DFT results

- (101) face of α-cristobalite (SiO2) bearing 4.9 single silanols (≡Si–OH) per square nanometre, reaction O-AlCl2* + N2H4 → O-AlCl(NHNH2)* + HCl (co-reactant's ligand exchange; following O-H* + AlCl3 → O-AlCl2* + HCl; the grafted Al is bonded to one O and one OH of the surface), periodic cell with a 1.63 nm² cross section: rev-vdW-DF2//r²SCAN+rVV10 (remark: r2SCAN+rVV10 missed its lab check on barriers; the products lie above the transition state; the saddle covers only part of the step) forward barrier from the adsorbed state 1.30 eV, transition state energy ETS referenced to the non-interacting reactants 0.11 eV, overall ΔE‡ including the desorption step (greatest rise from any state to any that follows it) 1.74 eV